Calculated properties

| Formula | Case | Method | Remark | Result |
|---|---|---|---|---|
| single Al_Ru defect on a site 2.3 Å under the stepped (10-15) surface of Ru | - | r2SCAN+rVV10 on rescaled rev-vdW-DF2 geometries | the same calculation in rev-vdW-DF2 missed its lab check on pure metals | Al_Ru defect formation energy with chemical potentials from solid Al and solid Ru -1.17 eV; seg. energy (ref. like site at depth 3.9 Å, negative favors this site) -0.36 eV |
| amorphous Si3N4 with surface densities of 4.3 NH2 and 4.3 NH per nm² | reaction N-H* + Ru(EtCp)(dmpd) → N-Ru(dmpd)* + EtCpH (Ru(EtCp)(dmpd) = (2,4-dimethylpentadienyl)(ethylcyclopentadienyl)ruthenium), in-plane cell area 1.16 nm², pressure of the gas 10 Pa | transition-state theory on rev-vdW-DF2//r2SCAN+rVV10 | this method missed its lab check on sticking probabilities; crowded by its periodic images; its edge-sharing tetrahedra may be unusually reactive; one patch of a glass that a learned potential made; the slab has a lower form; with estimated vibrations | log10 of the net rate per site in s⁻¹ at 150 °C, ignoring competing reactions -17.3; log10 of the net rate per site in s⁻¹ at 250 °C, ignoring competing reactions -14.0; log10 of the net rate per site in s⁻¹ at 350 °C, ignoring competing reactions -12.0; log10 of the net rate per site in s⁻¹ at 450 °C, ignoring competing reactions -10.6 |
| gas-phase ligand exchange RhCp(CO)2 + AlH3 → RhH(CO)2 + AlH2Cp | - | ωB97M-V//ωB97X-D3(BJ) | not checked against measurements; the saddle lies below the separated products; part of the path wasn't followed, so the barrier may be higher | enthalpy of activation at 298 K (singlet pathway, from separated reactants) -0.4 kJ mol⁻¹ |
| free-standing single layer of 1T-ZrS2 with one adsorbed hydrogen atom | - | HSE06 | such sites, shapes and spins missed their lab check | vertical height of H above the outermost atomic layer of the monolayer, charge state -1 0.78 Å; QB(H) at q = -1 -0.33 e |